crystal, case, method, remark, "EB(Mo 3d5/2) (EF = 0, calibrated to one experimental line) [eV]", Mo 3d5/2 binding energy shift relative to the substrate peak [eV]
Mo(110)-(2×1) with 0.5 ML of O in threefold hollow sites, "surface Mo atom (bonded to H, 2 O and 10 Mo; 1.1 Å below the adsorbate-free surface's top heavy atom) beside reacted SiH4 (split into SiH3 (on O) and H (on Mo)), adsorbed at a surface density of 0.89 × 10¹⁴ per cm²", RPBE ΔSCF on r²SCAN+rVV10 geometries, "its lab check passed, but had no case like this; other products may be lower", 228.13, 0.24